Computed values

tetragonal GaAgS2, hole-type charge carriers; PBEsol on HSE06 bands+SOC (remark: The power factor isn't converged with the carriers' mesh of wavevectors); 300 K drift mobility 37 cm² V⁻¹ s⁻¹; μ_w (300 K) 42 cm² V⁻¹ s⁻¹; diffusion coefficient D at 300 K 0.96 cm²/s; transport relaxation time τ at 300 K 21 fs; acoustic phonon contribution to resistivity (to the nearest 5%) 5; conductivity effective mass m*_c at T = 300 K 1.0 m_0
rocksalt MgSe in #225, electron carriers; PBEsol on HSE06 bands; 300 K drift mobility 170 cm² V⁻¹ s⁻¹; μ_w (300 K) 80 cm² V⁻¹ s⁻¹; diffusion coefficient D at 300 K 4.4 cm²/s; transport relaxation time τ at 300 K 28 fs; acoustic phonon contribution to resistivity (to the nearest 5%) 0.00; conductivity effective mass m*_c at T = 300 K 0.30 m_0
normal spinel Al2MgO4, electron carriers; PBEsol on HSE06 bands; 300 K drift mobility 330 cm² V⁻¹ s⁻¹; μ_w (300 K) 80 cm² V⁻¹ s⁻¹; diffusion coefficient D at 300 K 8.5 cm²/s; transport relaxation time τ at 300 K 74 fs; acoustic phonon contribution to resistivity (to the nearest 5%) 5; conductivity effective mass m*_c at T = 300 K 0.40 m_0
zircon-type VYO4, electron carriers; PBEsol on HSE06 bands; carrier drift mobility in the a direction at 300 K 19 cm² V⁻¹ s⁻¹; carrier drift mobility in the c direction at 300 K 27 cm² V⁻¹ s⁻¹